DFT results

At the r²SCAN+rVV10 level, N2 on Ge(100)-(2×1) where every dimer carries one OH on one atom and one H on the other, the OH always on the same side of the row (coverage 0.78 per nm², intact) (remark: not checked against measurements) shows an electronic adsorption energy ΔE_ads, exothermic negative of -0.15 eV.